First-principles data

According to r²SCAN+rVV10, a substrate-free ZrO2 film with a thickness of 8 cation layers, cut parallel to the (111) plane of the polar Pca21 crystal (polar axis [001], H2O-covered surfaces (4 H2O/46 Å² each)) (remark: not checked against measurements; includes the effect of the field from its faces' net charge) has a half the slab's total excess 2D stress along the 7.17 Å lattice vector (tensile positive) of -2.35 N/m, an excess in-plane normal force per unit width per face perpendicular to the 7.17 Å cell edge (positive in tension) of -0.55 N/m and an absolute excess shear stress per surface along the 7.17 Å lattice vector of 0.47 N/m.